Calculated properties

Compound & Space group & Method & Result \\
\hline
Cr2GeO5 & P41, No. 76 & r²SCAN+U & net moment 0.00 μB/atom \\
Mn5Co2Al & P4/mmm, No. 123 & r2SCAN meta-GGA & calculated band gap 0.00 eV \\
Cu3PdO3 & P4122, No. 91 & r²SCAN+U+rVV10 & volume 12.4 Å³/atom \\
Cu4AuPO4 & P1 & r²SCAN+rVV10 & density 7.79 g/cm³; energy above competing phases 48 meV/atom; cohesive energy 4.60 eV/atom; states at Fermi level 0.16 per eV per atom \\